[HSE06 hybrid DFT] Cu3TiS4 [P-43m]: maximum absolute local magnetic moment on Cu (atomic-sphere integration) = 0.17 μB, maximum absolute local magnetic moment on S (atomic-sphere integration) = 0.10 μB
[HSE06 hybrid DFT] AcCrTeO6 [No. 149]: maximum absolute local magnetic moment on Cr (atomic-sphere integration) = 2.46 μB
[HSE06 hybrid DFT] Tl3Cu2PdBr8 [No. 164]: maximum absolute local magnetic moment on Pd (atomic-sphere integration) = 0.70 μB
[HSE06 hybrid DFT] lithium chromium diphosphate [No. 5]: maximum absolute local magnetic moment on Cr (atomic-sphere integration) = 2.45 μB